First-principles data

PBEsol+D3(BJ) gives magnesium replacing silicon (site 2 of 2) in SiO2 (P-1) (1 in 12) (remark: doubtful: it includes the strain energy of another functional's geometry) a substitutional energy of 6.8 eV. PBEsol predicts that Al2CuTi3 (P2/m) has a volume per atom of 15 Å^3/atom.